{"compound": "ordered Ba₀.₇₅Sr₀.₂Ca₀.₀₅", "space_group": "No. 123", "method": "r2SCAN meta-GGA", "Ba 5p electron count per atom (filled states)": 6.0, "occupied Ba 5p band center relative to the Fermi level [eV]": -14.64}
{"compound": "RbK₂PtO₂", "space_group": "No. 58", "method": "r2SCAN meta-GGA", "Rb 4p electron count per atom (filled states)": 6.0, "centre of gravity of the occupied Rb 4p states with respect to the top of the valence band [eV]": -12.25, "K 3p electron count per atom (filled states)": 5.9, "centre of gravity of the occupied K 3p states with respect to the top of the valence band [eV]": -14.51, "Pt 5d electron count per atom (filled states)": 8.6, "centre of gravity of the occupied Pt 5d states with respect to the top of the valence band [eV]": -2.67}
{"compound": "Sr₃Pd₃Zn₈", "space_group": "No. 71", "method": "r2SCAN meta-GGA", "Pd 4d electron count per atom (filled states)": 9.6, "occupied Pd 4d band center relative to the Fermi level [eV]": -3.03, "Zn 3d electron count per atom (filled states)": 10, "occupied Zn 3d band center relative to the Fermi level [eV]": -7.42}
{"compound": "CaTi3(BO3)4", "space_group": "C2", "method": "r²SCAN+U", "Ti 3d electron count per atom (filled states)": 2.0, "centre of gravity of the occupied Ti 3d states with respect to the top of the valence band [eV]": -4.36, "B 2p electron count per atom (filled states)": 1.0, "centre of gravity of the occupied B 2p states with respect to the top of the valence band [eV]": -7.15, "O 2p electron count per atom (filled states)": 5.0, "centre of gravity of the occupied O 2p states with respect to the top of the valence band [eV]": -5.47}
{"compound": "Li₂VBr₂Cl₂", "space_group": "No. 65", "method": "r²SCAN+U", "V 3d electron count per atom (filled states)": 3.7, "centre of gravity of the occupied V 3d states with respect to the top of the valence band [eV]": -0.77, "Br 4p electron count per atom (filled states)": 5.5, "centre of gravity of the occupied Br 4p states with respect to the top of the valence band [eV]": -3.10, "Cl 3p electron count per atom (filled states)": 5.7, "centre of gravity of the occupied Cl 3p states with respect to the top of the valence band [eV]": -3.64}
{"compound": "Ag₂Ni₂PtO₆", "space_group": "No. 12", "method": "r²SCAN+U", "Ag 4d electron count per atom (filled states)": 9.7, "occupied Ag 4d band center relative to the Fermi level [eV]": -3.04, "Ni 3d electron count per atom (filled states)": 8.2, "occupied Ni 3d band center relative to the Fermi level [eV]": -3.28, "Pt 5d electron count per atom (filled states)": 7.5, "occupied Pt 5d band center relative to the Fermi level [eV]": -4.07}
{"compound": "Mn2AuN", "space_group": "P63/mmc", "method": "r2SCAN meta-GGA", "Mn 3d electron count per atom (filled states)": 5.4, "occupied Mn 3d band center relative to the Fermi level [eV]": -3.48, "Au 5d electron count per atom (filled states)": 9.7, "occupied Au 5d band center relative to the Fermi level [eV]": -4.93, "N 2p electron count per atom (filled states)": 4.5, "occupied N 2p band center relative to the Fermi level [eV]": -5.27}
{"compound": "Au₂Sn₂Sb", "space_group": "No. 9", "method": "r²SCAN+rVV10", "Au 5d electron count per atom (filled states)": 9.6, "occupied Au 5d band center relative to the Fermi level [eV]": -5.36, "Sn 5s electron count per atom (filled states)": 1.7, "occupied Sn 5s band center relative to the Fermi level [eV]": -7.12, "Sn 5p electron count per atom (filled states)": 2.6, "occupied Sn 5p band center relative to the Fermi level [eV]": -3.24}
{"compound": "ordered Ag₂In₂.₅Ga₀.₅", "space_group": "No. 12", "method": "r2SCAN meta-GGA", "Ag 4d electron count per atom (filled states)": 9.8, "occupied Ag 4d band center relative to the Fermi level [eV]": -5.22, "In 5s electron count per atom (filled states)": 1.3, "occupied In 5s band center relative to the Fermi level [eV]": -4.97, "In 5p electron count per atom (filled states)": 2.0, "occupied In 5p band center relative to the Fermi level [eV]": -3.48}
{"compound": "La₃RhGa₃Sn₂", "space_group": "No. 189", "method": "r2SCAN meta-GGA", "Sn 5p electron count per atom (filled states)": 2.7, "occupied Sn 5p band center relative to the Fermi level [eV]": -2.05}
{"compound": "KTaB2O6", "space_group": "Pmn21", "method": "r2SCAN meta-GGA", "K 3p electron count per atom (filled states)": 6.0, "centre of gravity of the occupied K 3p states with respect to the top of the valence band [eV]": -11.61, "Ta 5d electron count per atom (filled states)": 2.4, "centre of gravity of the occupied Ta 5d states with respect to the top of the valence band [eV]": -3.66, "B 2p electron count per atom (filled states)": 1.0, "centre of gravity of the occupied B 2p states with respect to the top of the valence band [eV]": -4.62}
{"compound": "V₂CTe₂", "space_group": "No. 166", "method": "r²SCAN+rVV10", "V 3d electron count per atom (filled states)": 3.9, "occupied V 3d band center relative to the Fermi level [eV]": -2.53, "C 2p electron count per atom (filled states)": 3.4, "occupied C 2p band center relative to the Fermi level [eV]": -4.12, "Te 5s electron count per atom (filled states)": 1.8, "occupied Te 5s band center relative to the Fermi level [eV]": -11.64}